CuAsO₄ in C2/m, #12 / r²SCAN+rVV10 / elastic constant (C11) 32.0 GPa / elastic constant (C12) 8.3 GPa / elastic constant (C13) -3.7 GPa / elastic constant (C22) 454 GPa / elastic constant (C23) 55.4 GPa / elastic constant (C33) 127 GPa